PtAgBi6 in R-3, (11-20) surface, 7.0 Å film by PBEsol => surface energy 0.48 J/m²